Computed values

Q: What does RPBE//r2SCAN+rVV10 give for the reaction O-H* + Al2Me6 → O-Al2Me5* + CH4 (first ligand exchange) on hydroxylated α-Al2O3(0001), with 15.3 bridging OH per nm² (1.37 nm² cell) (remark: not checked against measurements)?
A: The ΔE from infinitely separated reactants to infinitely separated products is -1.16 eV, the net energy change from isolated reactants to isolated products at the most favorable site examined is -0.57 eV, the reaction energy ΔEr before product desorption, referenced to the separated reactants is -1.04 eV and the ΔE_des (gaseous product) is -0.12 eV.

Task: estimate the RPBE//rev-vdW-DF2 result for the elementary step CH3CH2I* ⟶ CH2CH2I* + H* on an Ir(111) surface precovered with hexafluoroacetylacetonate at 1.9 nm⁻² (1.61 nm² cell, hfac: hexafluoroacetylacetonate) (remark: not checked against measurements).
Answer: surface reaction energy ΔE, each adsorbate in its own cell 0.09 eV

Q: What does r2SCAN+rVV10 give for the reaction Ga(CH3)3(g) → Ga(CH3)2* + CH3* (dissociative adsorption; Ga(CH3)2 goes to the As atom and CH3 to the Ga atom) at two top atoms that face each other across a trough (bare Ga and bare As) on clean (110)-oriented GaAs surface (periodic surface cell, 1.35 nm²) (remark: not checked against measurements)?
A: The E_rxn (product vs. separated reactants) is -1.14 eV.

Task: estimate the RPBE//rev-vdW-DF2 result for H atom transfer from adsorbed CH3C(CH3)NH to the Al-terminated Ni2Al3(10-11) surface, leaving CH3C(CH3)N* (remark: not checked against measurements).
Answer: surface reaction energy ΔE, each adsorbate in its own cell 0.01 eV

Q: What does r2SCAN+rVV10//rev-vdW-DF2 give for the reaction Al(CH3CH(CH2)CH3)(MeCp)* → Al(CH3CH(CH2)CH3)* + (MeCp)* on Al-terminated D023-ZrAl3(110) (remark: this method puts whole depositions too far uphill)?
A: The surface reaction energy ΔE, each adsorbate in its own cell is -0.23 eV.

Q: What does r2SCAN+rVV10//rev-vdW-DF2 give for the reaction AlFI* → AlI* + F* on Al-terminated NiAl(100) (remark: this method puts whole depositions too far uphill)?
A: The surface reaction energy ΔE, each adsorbate in its own cell is -0.54 eV.

Task: estimate the rev-vdW-DF2 result for the reaction TiCl4* + SiCl3* → TiCl3* + SiCl4* on Si/Ti-terminated Ti5Si3(0001) (remark: this method puts whole depositions too far uphill; the program warned about an electronic state).
Answer: surface reaction energy ΔE, each adsorbate in its own cell 0.17 eV

Q: What does RPBE//r2SCAN+rVV10 give for the reaction NH2(g) + H* → NH3(g) (abstraction by a radical) at a surface N adatom on H-terminated GaN(0001)-(2×2) with N adatoms (periodic surface cell, 1.05 nm²) (remark: not checked against measurements)?
A: The reaction energy after desorption of the gaseous product, relative to the separated reactants is -0.10 eV.

Task: estimate the r2SCAN+rVV10 result for the reaction CH3* + H* → CH4(g) (recombinative desorption) at two top atoms that face each other across a trough (Si-CH3 and Si-H) on H-covered Si(110) surface, apart from the reacting sites (periodic surface cell, 1.25 nm²) (remark: not checked against measurements).
Answer: reaction energy to the separated products 1.96 eV, reaction energy ΔE before by-product desorption, products adsorbed 1.86 eV and energy required to desorb the gaseous product 0.10 eV

Task: estimate the r2SCAN+rVV10 result for the reaction O-H* + O-Ga(OH)2* → (O)2Ga(OH)* + H2O (condensation; following O-H* + GaMe3 → O-GaMe2* + CH4 and then O-GaMe2* + H2O → O-GaMe(OH)* + CH4 and then O-GaMe(OH)* + H2O → O-Ga(OH)2* + CH4; the grafted Ga is bonded to one O and one OH of the surface) on hydroxylated (010) surface of β-Ga2O3 with terminal and bridging OH densities of 5.8 and 5.8 nm⁻², respectively (periodic surface cell, 1.37 nm²) (remark: not checked against measurements).
Answer: reaction energy including product desorption, at the best site found 1.19 eV

Task: estimate the HSE06-D3(BJ)//r2SCAN+rVV10 result for the etch step (*N)SiF3 + Cl2(g) → *NCl + SiClF3(g) (Cl2 breaking the last Si-N back bond; once the site has reacted with 2 HF; the site also has a dative bond) on β-Si3N4(0001) with 6.0 NH2 and 6.0 NH per nm² (1.50 nm² cell) (remark: not checked against measurements; other bonds change too; the by-product is still bonded; the reference surface relaxed to a lower form).
Answer: reaction energy before product desorption (relative to isolated reactants) -0.56 eV and E_des of the gaseous product 0.66 eV

Q: What does optB88-vdW//rev-vdW-DF2 give for dissociation of adsorbed SiH2Cl2 into SiHCl2* and H* on Si-terminated CoSi2(111) bearing 0.7 ⁱPr-DAD per nm² (1.49 nm² cell, iPr-dad: 1,4-diisopropyl-1,4-diazabutadiene) (remark: not checked against measurements)?
A: The surface reaction energy ΔE, each adsorbate in its own cell is -0.98 eV.

Q: What does PBE0-D3(BJ) on r2SCAN+rVV10 geometries give for the reaction La-O + H2O → La-OH + H-O of one molecule with one La-O bond in a-La2O3 (at one representative 2.35 Å La–O bond, attacked La coordinated by 6 O, leaving O by 4 La at 92°, 100° and 159° to that bond) (remark: the same calculation in r2SCAN+rVV10 missed its lab check on reaction energies; a learned potential made the glass; other bonds change too; the search is unsure in glasses with a metal; the molecule splits at another bond first; the attacked bond doesn't fully break)?
A: The reaction energy ΔE referenced to the isolated molecule and the bare glass, negative if favorable is -1.65 eV.

Task: estimate the RPBE//rev-vdW-DF2 result for the dissociation of CH3CH2CH2CH2* into CH3CH2CH2CH* and H* on the Si-terminated TiSi(210) surface (lattice parameters b < c < a) (remark: not checked against measurements).
Answer: surface reaction energy ΔE, each adsorbate in its own cell 0.00 eV

Task: estimate the rev-vdW-DF2//r2SCAN+rVV10 result for the reaction O-H* + O-Ti(NMe2)3* → (O)2Ti(NMe2)2* + HNMe2 (later ligand exchange; following O-H* + Ti(NMe2)4 → O-Ti(NMe2)3* + HNMe2; the grafted Ti is bonded to two O and one OH of the surface) on amorphous Ta2O5 with 4.7 OH/nm² (periodic surface cell, 1.27 nm²) (remark: not checked against measurements; one patch of a glass that a learned potential made).
Answer: reaction energy to the separated products -0.32 eV, reaction energy ΔE before by-product desorption, products adsorbed -0.63 eV and energy required to desorb the gaseous product 0.31 eV

Task: estimate the rev-vdW-DF2 result for the reaction Cu(Me-amd)* + H* → Cu* + HMe-amd* on Al/Cu-terminated θ-CuAl2(101) (HMe-amd: N,N'-dimethylacetamidine, Me-amd: N,N'-dimethylacetamidinate) (remark: this method puts whole depositions too far uphill).
Answer: surface reaction energy ΔE, each adsorbate in its own cell 0.56 eV

Task: estimate the RPBE//rev-vdW-DF2 result for COH* → OH* + C* on Hf/N-terminated HfN(100) (remark: not checked against measurements).
Answer: surface reaction energy ΔE, each adsorbate in its own cell -1.94 eV

Task: estimate the r2SCAN+rVV10//rev-vdW-DF2 result for the surface reaction CH2OH_ads → CH2_ads + OH_ads over Rh(100) (remark: not checked against measurements).
Answer: surface reaction energy ΔE, each adsorbate in its own cell -0.74 eV

Task: estimate the RPBE//rev-vdW-DF2 result for AlH(CH3)2* → Al(CH3)2* + H* on Cl-precovered, Al-terminated Al3Ti(110) (10.0 Cl/nm²) (cell cross-section 1.4 nm^2) (remark: this method puts whole depositions too far uphill; the surface itself rearranges; an adsorbed state may be short-lived; the layer rearranges into a lower form than its reference; the layer has a lower arrangement that the search missed; may include a further rebuilding of the surface).
Answer: surface reaction energy ΔE, each adsorbate in its own cell -0.77 eV

Task: estimate the HSE06-D3(BJ)//r2SCAN+rVV10 result for the etch step (*O)SiF3 + HF(g) + HF(g) → *OH + HF(g) + SiF4(g) (HF breaking the last Si-O back bond, with a second HF as the proton's relay; once the site has reacted with 2 HF; the site also has a dative bond to *NH2) on non-crystalline Si2N2O with functional groups at areal densities of 1.7 nm⁻² (NH2), 3.4 nm⁻² (OH) and 3.4 nm⁻² (NH) (at the Si whose 1.77 Å bond ruptures, initially bound to F at 1.64, 1.64 and 1.67 Å, N at 1.75 Å and O at 1.77 Å, lateral cell area 1.18 nm²) (remark: not checked against measurements; its edge-sharing tetrahedra may be unusually reactive; one patch of a glass that a learned potential made; one site of one small amorphous model; the by-product is still bonded; the reference surface relaxed to a lower form; the surface is metastable, as it has a lower form).
Answer: reaction energy before product desorption (relative to isolated reactants) -0.92 eV and total desorption energy of the two gaseous products 0.71 eV

Q: What does rev-vdW-DF2 give for the reaction Ni(Me-amd)2* + H* → Ni(Me-amd)* + HMe-amd* on Ni/Si-terminated NiSi(010) (axes b < a < c) (HMe-amd: N,N'-dimethylacetamidine, Me-amd: N,N'-dimethylacetamidinate) (remark: this method puts whole depositions too far uphill; the surface itself rearranges)?
A: The surface reaction energy ΔE, each adsorbate in its own cell is -0.80 eV.

Q: What does RPBE//rev-vdW-DF2 give for the reaction Ru(PhEt)(chd)* → Ru(PhEt)* + chd* on Ru(10-11) (PhEt: ethylbenzene, chd: 1,3-cyclohexadiene) (remark: this method puts whole depositions too far uphill; an adsorbed state has a lower form, perhaps behind a barrier)?
A: The surface reaction energy ΔE, each adsorbate in its own cell is -2.20 eV.

Task: estimate the rev-vdW-DF2 on r2SCAN+rVV10 geometries result for the reaction Si-N + H2 → Si-H + H-N of one molecule with one Si-N bond in a-Hf2Si2O5N2 (at one 1.68 Å bond picked as typical, with the attacked Si bonded to 2 O and 2 N, and the leaving N to 2 Si and 1 Hf at angles of 126° and 134° to the bond) (remark: the same calculation in r2SCAN+rVV10 missed its lab check on reaction energies; a learned potential made the glass; the search is unsure in glasses with a metal; the attacked bond doesn't fully break).
Answer: reaction energy ΔE referenced to the isolated molecule and the bare glass, negative if favorable 1.25 eV

Task: estimate the ωB97M-V//r2SCAN+rVV10 result for the ligand transfer F* + SiCl3(CH3) → Cl* + SiFCl2(CH3), which hands Cl to a top Ga atom (originally bonded to 5 F) on 5-coordinated surface site of GaF3 (01-12) (2.01 nm^2 surface supercell) (remark: not checked against measurements; the ligand ends on another atom).
Answer: ΔE (most strongly bound state found → separated products) 0.83 eV